Task: estimate the r²SCAN+rVV10 result for a neutral Co vacancy (site 4 of 4) in Ta2NbWCo8 (space group P3m1) (36-atom cell, from the pure elements) (remark: doubtful: it includes the strain energy of another functional's geometry).
Answer: defect formation energy 2.1 eV